DFT results

When MgCdSeS [P1] is calculated with r2SCAN+rVV10, the ΔE$_f$ is -1.13 eV per atom.

When TiRuCu$_2$ [P4/mmm] is calculated with GGA-PBEsol, the ΔE$_f$ is -0.25 eV per atom.

When Ti3Pd2Zn [P4mm] is calculated with r²SCAN, the ΔE$_f$ is -0.47 eV per atom.

When YScPdCu [F$\bar{4}$3m] is calculated with SevenNet-0 (machine-learned potential), the ΔE$_f$ is -0.57 eV per atom.

When Pd$_2$NiGa [P4/mmm] is calculated with GGA-PBEsol, the ΔE$_f$ is -0.40 eV per atom.

When RbLiMgO$_2$ [C2/m] is calculated with MACE-MPA-0 (machine-learned potential), the ΔE$_f$ is -2.02 eV per atom.

We ran HSE on InGa$_3$Sb$_3$As [P3m1] (remark: doubtful: it includes the strain energy of another functional's geometry) and found that its ΔE$_f$ is -0.23 eV per atom.

We ran r²SCAN on Cs$_2$HgIBr$_3$ [Immm] and found that its ΔE$_f$ is -1.46 eV per atom.

When BaCaH2O2At2 [Cm] is calculated with r2SCAN+rVV10 (remark: doubtful: it includes the strain energy of another functional's geometry), the ΔE$_f$ is -2.03 eV per atom.

When KCP [Cc] is calculated with PET-OMat-S (machine-learned potential) (remark: doubtful: it relaxed to a cell whose proportions differ from the given one's by over 8%), the ΔE$_f$ is 0.49 eV per atom.

When Ca$_2$PtO$_4$ [Cmmm] is calculated with RPA@r2SCAN, the ΔE$_f$ is -2.18 eV per atom.

We ran LDA+SOC on FrBiN2 [Fd-3m] and found that its ΔE$_f$ is 0.91 eV per atom.

We ran SCAN+rVV10 on Sn$_3$Ge$_2$CPb$_2$ [R3m] (remark: doubtful: it includes the strain energy of another functional's geometry) and found that its ΔE$_f$ is 0.48 eV per atom.

We ran PET-MAD-S 1.6 (machine-learned potential) on La$_4$Zr$_4$Bi$_3$Pb [I4mm] and found that its ΔE$_f$ is -0.69 eV per atom.

We ran DFT-LDA on PbIrF$_6$ [R$\bar{3}$] (remark: doubtful: it includes the strain energy of another functional's geometry) and found that its ΔE$_f$ is -1.96 eV per atom.

We ran GGA-PBEsol on K$_2$SrCd$_2$S$_4$ [C2/m] and found that its ΔE$_f$ is -1.18 eV per atom.

When Ir$_4$GeSi [P4/mmm] is calculated with GGA-PBEsol, the ΔE$_f$ is -0.22 eV per atom.

We ran GGA-PBEsol on Nb$_3$MoW$_2$Ru$_3$Ni$_3$ [P$\bar{1}$] and found that its ΔE$_f$ is -0.09 eV per atom.

When YRh$_2$Sn [I4/mmm] is calculated with AM05, the ΔE$_f$ is -0.79 eV per atom.

When BaLaAu$_2$Sn$_2$ [P$\bar{3}$m1] is calculated with HSE (remark: doubtful: it includes the strain energy of another functional's geometry), the ΔE$_f$ is -0.84 eV per atom.

When BeHg3S4 [P-43m] is calculated with r2SCAN+SOC, the ΔE$_f$ is -0.46 eV per atom.

We ran HSE on Ti$_2$TaAl$_3$ [Pmmm] and found that its ΔE$_f$ is -0.41 eV per atom.

When Y$_2$AgAu [Fm$\bar{3}$m] is calculated with GGA-PBEsol, the ΔE$_f$ is -0.61 eV per atom.

We ran LAK on Pb2HfTiO6 [R3] (remark: doubtful: it includes the strain energy of another functional's geometry) and found that its ΔE$_f$ is -2.77 eV per atom.

When Ru5PdSi4 [P4/mmm] is calculated with r²SCAN, the ΔE$_f$ is -0.49 eV per atom.

We ran r2SCAN+D3(BJ) on NbSO [Pm] and found that its ΔE$_f$ is -1.84 eV per atom.

We ran r²SCAN on CaCo$_3$B [Pm$\bar{3}$m] (remark: doubtful: the cell's symmetry or starting geometry may have kept it from a lower structure) and found that its ΔE$_f$ is 0.15 eV per atom.

We ran MACE-MPA-0 (machine-learned potential) on CaCuGeH [P4/nmm] and found that its ΔE$_f$ is -0.39 eV per atom.

When MgCuP [F$\bar{4}$3m] is calculated with HSE (remark: doubtful: it includes the strain energy of another functional's geometry), the ΔE$_f$ is -0.49 eV per atom.

When Sc$_2$Si$_4$O$_{11}$ [P$\bar{1}$] is calculated with MACE-MPA-0+D3(BJ) (machine-learned potential), the ΔE$_f$ is -3.10 eV per atom.

We ran GGA-PBEsol on Sr$_6$SnO$_8$ [Fm$\bar{3}$m] and found that its ΔE$_f$ is -2.64 eV per atom.

When HgZnTe$_2$ [R3m] is calculated with MACE-MPA-0 (machine-learned potential), the ΔE$_f$ is -0.32 eV per atom.